First-principles data

Compound, System, Theory, Remark, one-third of the trace of the ¹⁷O hyperfine tensor [MHz], Smallest-magnitude ¹⁷O A-tensor principal component [MHz], Principal ¹⁷O HFCC (middle in magnitude) [MHz], Principal value of A(¹⁷O) with the largest magnitude [MHz]
low-density a-InGaZnO4 (ρ = 5.53 g/cm³), "O atom (neighbours Zn at 2.04 Å (which has 4 O), In at 2.17 Å (5 O), In at 2.22 Å (5 O), In at 2.30 Å (4 O); 2.48 Å from the defect) at an O vacancy (charge +1; the missing O was bonded to 3 In; nearest metals In at 2.1 Å, In at 2.3 Å, In at 2.4 Å, Ga at 3.6 Å and Zn at 3.7 Å)", LAK on r2SCAN geometries, not checked against measurements; a learned potential made the glass; this form is never the stable one in HSE06, -99.0, -87.0, -88.0, -123